Simulation summary

According to EV93, a substitutional W impurity at the Zr site in YZrCo₂ (P4/mmm, tetragonal) (1/8 substitution) has a density of states within about 0.4 eV of the Fermi level of 0.605 states/eV per atom, a spin polarisation near the Fermi level of 27.89 %, a net spin moment of the cell of 12.17 μB and a largest spin moment on one atom of 1.157 μB.
At the r²SCAN level, a neutral native Ga interstitial in Sc₂GaAl₅N₈ (Cm, monoclinic) (32 atoms per supercell, pure elements as reference) shows a formation energy of 8.13 eV.
According to r²SCAN, RhFeNi₂O₆ (R3, rhombohedral) has a lattice constant a of 4.985 Å and a lattice constant c of 13.55 Å.
According to r²SCAN, a substitutional Cd impurity at the Sn site in IrSn (P3̄m1, trigonal) (1/18 substitution) has a density of states within about 0.4 eV of the Fermi level of 0.402 states/eV per atom.
According to r²SCAN, the (100) surface of HfNiGe (Pnma) (9.7 Å film) has a mean distance to the nearest neighbour of 2.461 Å, a distance between the film's outermost nuclei of 9.363 Å and a shortest distance between two atoms of 2.306 Å.
At the optB88-vdW level, a substitutional Si impurity at the Ge site (9-fold site) in LaRh₆Ge₄ (P6̄m2, hexagonal) (Si doping level: 8.33%) shows a density of states within about 0.4 eV of the Fermi level of 0.417 states/eV per atom.
According to HISS, a (100)-oriented surface of Fe₅Co₃ (I4/mmm, tetragonal) (7.9 Å thick film) has a calculated band gap of 0.00 eV.
At the PBEsol level, a (001)-oriented surface of CoS₂Cl₂ (C2/m, monoclinic) (7.0 Å thick film) shows a surface energy of 0.36 J/m2.
At the r²SCAN level, a (010)-oriented surface of SrCa₂In₂Ge (Cmcm, orthorhombic) (17.5 Å thick film) shows a work function of 2.74 eV.
At the LDA level, the (100) surface of Ta3Mo (I4/mmm) (9.2 Å film) shows a density of states within about 0.2 eV of the Fermi level of 1.083 states/eV per atom.
According to r²SCAN, Y₂Cr₂C₃ (C2/m, monoclinic) has a shortest distance between two atoms of 1.881 Å.
According to r2SCAN+D3(BJ)-ATM, a substitutional P impurity at the S site in CsAuS (Cmcm, orthorhombic) (1/8 substitution) has a net spin moment of the cell of 1 μB and a largest spin moment on one atom of 0.366 μB.
At the HSEsol level, Nb6CP2 (C2/m) shows a density of states within about 0.2 eV of the Fermi level of 0.346 states/eV per atom.
According to r²SCAN, a two-dimensional structure of Te₂SeO₇ (Pmn2₁, orthorhombic) (2-layer-thick film) has a calculated band gap of 3.58 eV.
According to PET-OMat-S (machine-learned potential), BaSr₂Ga₂Si₂ (Immm, orthorhombic) has a shear modulus (Hill average) of 27.93 GPa, a Young's modulus (Hill average) of 67.76 GPa, a Poisson's ratio (Hill average) of 0.213, a longitudinal speed of sound in a polycrystal of 4.262 km/s, a transverse speed of sound in a polycrystal of 2.573 km/s and an elastic Debye temperature of 277.0 K.
According to PBEsol, HfNb₂VC₄ (I4/mmm, tetragonal) has a volume of 10.8 Å³/atom.
At the PBEsol level, Ti substituting for In in wurtzite InP (P63mc) (1 in 24) (remark: doubtful: the moment doesn't fit the electron count, so bands are partly filled on this k-mesh) shows a net spin moment of the cell of 0.751 μB and a largest spin moment on one atom of 0.530 μB.
At the PBEsol+D3 level, a (010)-oriented surface of CaAuBiSe₃ (P2₁/m, monoclinic) (8.1 Å thick film) (remark: doubtful: it includes the strain energy of another functional's geometry) shows a surface energy of 0.88 J/m2.
At the r²SCAN level, neutral antisite Ir on the Sc sublattice in Sc₃IrGa₅ (P31m, trigonal) (27 atoms per supercell, pure elements as reference) shows a formation energy of 2.58 eV.
According to r²SCAN, N substituting for O (site 1 of 4) in YIrO4 (P21/c) (1 in 32) has a density of states within about 0.4 eV of the Fermi level of 0.561 states/eV per atom.
At the r²SCAN level, a neutral In monovacancy (site 3 of 5) in In₅GaNAs₅ (P1, triclinic) (24-site supercell) shows a mean outward shift of the defect site's first shell of neighbours of -0.287 Å and a largest shift of a host atom of 0.328 Å.
According to HSE03, the (110) surface of Pd3Ni7 (C2/m) (10.4 Å film) (remark: doubtful: it includes the strain energy of another functional's geometry) has a surface energy of 1.46 J/m2.
At the r²SCAN level, a (311)-oriented surface of W (Pm3̄n, cubic) (3.6 Å thick film) shows a calculated band gap of 0.00 eV. In experiments on bulk W (β, Pm-3n), the band gap is 0 eV (a metal, no gap).
At the HSE06 level, a (010) film of BaZnP (about 12 Å thick (on the ordered crystal's own axes)) (remark: doubtful: this k-mesh is coarse for a metal) shows an electron affinity of 2.39 eV.